compound & space group & case & method & remark & result \\
\hline
Os$_2$Al$_3$ & I4/mmm & isolated [100] wire in vacuum, 0.75 nm in diameter,, longitudinal transport at 300 K, one 10-atom Al$_6$Os$_4$ unit per period & r2SCAN & not checked against measurements; magnetic here, unlike the bulk, perhaps spuriously; functionals differ widely on its moments; another spin state competes; another spin state is nearly tied, and may conduct very differently & ballistic conductance (Fermi level shifted by -0.2 eV) 5.09 G₀; ballistic conductance (Fermi level shifted by -0.1 eV) 4.09 G₀; ballistic conductance (Fermi level shifted by +0.1 eV) 3.61 G₀; ballistic conductance (Fermi level shifted by +0.2 eV) 3.95 G₀ \\
amorphous indium zinc oxide with an atomic In:Zn ratio of 1:3 & - & Zn atom (bonded to 4 O; 2.48 Å from the defect) at interstitial H (charge -1; as a hydroxyl; nearest metals Zn at 2.5 Å, In at 2.5 Å, Zn at 2.6 Å, In at 2.7 Å and Zn at 2.7 Å) & HSE06 on r2SCAN geometries & such values missed their lab check; a learned potential made the glass; it may ionize in a larger cell; metals trap two of the electrons, and in HSE06 such forms are almost never as stable as charge +1 & quadrupole coupling C_Q of ⁶⁷Zn -29.9 MHz \\
TiO$_2$ & P4$_2$/mnm & rutile-type, (001)[010] shear, all other stress components relaxed & r2SCAN & not checked against measurements; in r2SCAN an instability sets in before the peak & engineering shear strain at the peak stress 31.5 % \\
a-InGaZnO (In:Ga:Zn = 2:1:3) & - & Zn atom (neighbours O at 1.88, 2.00 and 2.08 Å; H at 1.62 Å; nearest metal In at 2.82 Å; 1.62 Å from the defect) at interstitial H (charge -1; as H on metal; nearest metals Zn at 1.6 Å, In at 1.9 Å, Zn at 2.4 Å, Zn at 2.5 Å and Ga at 2.9 Å) & HSE06 ΔSCF on r2SCAN geometries & not checked against measurements; a learned potential made the glass; usually not the lowest form at this charge; without the cell's charged background, about 0.2 eV higher per unit of positive charge & core-level Zn 2p binding-energy shift (relative to its element's mean in the defect-free film) 0.38 eV \\
cleavage of CH$_3$NH$_2$* into CH$_3$NH* and H* on the Al/Cu-terminated (101) surface of θ-phase CuAl$_2$ & - & - & r2SCAN+rVV10//rev-vdW-DF2 & not checked against measurements & reaction energy (each species adsorbed separately) -0.44 eV \\
near-interface oxygen vacancy in a-La$_2$O$_3$/a-SiO$_2$ & - & d$_{int}$ = 3.1 Å (in a-La$_2$O$_3$, from interface #1) & r2SCAN & one site in one model; shallow levels aren't counted; a lower structure may be missing & stable charge with the Fermi level at the VBM of amorphous La2O3 2 e; stable charge with the Fermi level at the CBM of amorphous La2O3 -1 e \\
alpha-Al2O3 & R-3c & Ru on Al's site, charge +1, spin 1, about C1 symmetry, nucleus: O with 3 Al at 1.88 to 2.05 Å and 1 Ru at 1.99 Å, 1.99 Å from the atom with the most spin & r2SCAN on HSE06 geometries & in a test radical the isotropic part was over 25% off the all-electron value & isotropic ¹⁷O hyperfine coupling a -3.11 MHz; axial ¹⁷O hyperfine coupling b (A∥ = a + 2b) -3.84 MHz \\
wurtzite GaN & P6$_3$mc & W at the Ga position (W$_{\mathrm{Ga}}$), charge +2, spin 1/2, about Cs symmetry, nucleus: Ga with 4 N at 1.93 to 2.03 Å, 3.28 Å from the atom with the most spin & DD-PBE0 on HSE06 geometries & the isotropic part lacks core polarization & isotropic ⁶⁹Ga hyperfine coupling a 107 MHz; axial ⁶⁹Ga hyperfine coupling b (A∥ = a + 2b) 7.15 MHz \\
gas-phase dissociation VEt3(OH)⁺ → VEt2(OH) + C2H5⁺ & - & - & ωB97M-V//ωB97X-D3(BJ) & not checked against measurements & dissociation energy at 0 K 3.02 eV \\
gas-phase dissociation YCp2Br⁺ → YCp2⁺ + Br & - & - & ωB97M-V//ωB97X-D3(BJ) & not checked against measurements & dissociation energy at 0 K 1.42 eV \\
Si–N bond scission by NH$_4$⁺/HF$_2$⁻ in water for the Si(NHSiH$_3$)F$_2$-NHSiH$_3$ cluster model of silicon nitride & - & reactants plus 3 explicit H2O, preformed etchant complex conc. 1 M, associative mechanism & ωB97M-V/SMD//B3LYP-D4 & this method missed its lab check & electronic energy of the reactant complex relative to the separated reactants -27.1 kJ/mol; electronic energy of the first transition state relative to the separated reactants (Si-F forms) -18.8 kJ/mol; electronic energy of the first intermediate relative to the separated reactants (adduct) -65.8 kJ/mol; electronic energy of the second transition state relative to the separated reactants (2 H transfers) -38.7 kJ/mol; electronic energy of the second intermediate relative to the separated reactants (adduct) -77.6 kJ/mol; electronic energy of the third transition state relative to the separated reactants (Si-F forms) -58.3 kJ/mol \\
gas-phase silylation Co(EtCp)2 + SiH4 → Co(EtCp)(SiH3) + EtCpH & - & EtCpH: 1-ethylcyclopentadiene & PW6B95-D3(BJ)//ωB97X-D3(BJ) & not checked against measurements; the saddle lies below the separated products; part of the path wasn't followed, so the barrier may be higher & activation enthalpy at 298 K (from separated reactants, doublet path) 131.7 kJ/mol \\